r2SCAN gives a (101) slab of N<sub>3</sub>YZr<sub>2</sub> (#139) (terminated by half a layer of N, with Zr, N and Y beneath) a mean tensile surface stress (τ<sub>11</sub> + τ<sub>22</sub>)/2 of -0.6 N/m.
r2SCAN+U predicts that the (10-11) surface of paraelectric hexagonal YMnO3 (P63/mmc) (ending in half a plane of Y over 2 O) has a mean tensile surface stress (τ<sub>11</sub> + τ<sub>22</sub>)/2 of -0.4 N/m.
r2SCAN gives the (111) surface of Cu2MnIn (Fm-3m) (ending in half a plane of Mn over Cu) a mean tensile surface stress (τ<sub>11</sub> + τ<sub>22</sub>)/2 of 0.2 N/m.
r2SCAN gives a (111) slab of AlRu<sub>2</sub>Sn (#225) (terminated by half a layer of Sn, with Ru beneath) a mean tensile surface stress (τ<sub>11</sub> + τ<sub>22</sub>)/2 of 3.4 N/m.
r2SCAN gives a (001) slab of gamma-CuTi (#129) (Cu-terminated, with Ti beneath) a mean tensile surface stress (τ<sub>11</sub> + τ<sub>22</sub>)/2 of 3.4 N/m.
r2SCAN+rVV10 gives a (110) slab of AgHg<sub>2</sub>InTe<sub>4</sub> (#121) (terminated by half a layer of Hg<sub>2</sub>Te<sub>2</sub>, with AgInTe<sub>2</sub> beneath) a mean tensile surface stress (τ<sub>11</sub> + τ<sub>22</sub>)/2 of 0.2 N/m.
r2SCAN gives a (001) slab of AuMn<sub>2</sub> (#139) (terminated by half a layer of Au, with Mn beneath) a mean tensile surface stress (τ<sub>11</sub> + τ<sub>22</sub>)/2 of 0.9 N/m.
r2SCAN gives a (100) slab of CaIn<sub>2</sub>Ni (#63) (CaIn2Ni-terminated, with CaIn2Ni beneath) a mean tensile surface stress (τ<sub>11</sub> + τ<sub>22</sub>)/2 of 0.8 N/m.
r2SCAN+rVV10 predicts that a (001) slab of CrSbSe<sub>3</sub> (chromium antimony triselenide) (#62) (Se-terminated, with Sb beneath) has a mean tensile surface stress (τ<sub>11</sub> + τ<sub>22</sub>)/2 of 0.3 N/m.
r2SCAN gives a (021) slab of CoPu<sub>3</sub> (#63) (Pu-terminated, with PuCo beneath) a mean tensile surface stress (τ<sub>11</sub> + τ<sub>22</sub>)/2 of 1.1 N/m.
r2SCAN predicts that a (010) slab of NbRh<sub>2</sub> (#65) (terminated by half a layer of Rh, with Nb beneath) has a mean tensile surface stress (τ<sub>11</sub> + τ<sub>22</sub>)/2 of 2.9 N/m.
r2SCAN gives a (11-2) slab of GePd<sub>5</sub> (#12) (terminated by 2 Pd, with PdGe beneath) a mean tensile surface stress (τ<sub>11</sub> + τ<sub>22</sub>)/2 of 1.9 N/m.